DFT results

- Np2Be4AlSi3 (space group P-4m2): r²SCAN abs. cross section per particle volume (small sphere in water, 400–700 nm) 12 μm²/μm³, abs. cross section per particle volume (small sphere in water, 700–1350 nm) 5.3 μm²/μm³
- Mn2 O7 Tl2 (space group Fd-3m, cubic): r2SCAN+U Js 0.57 T; vs experimental value: saturation magnetisation = 0.4 T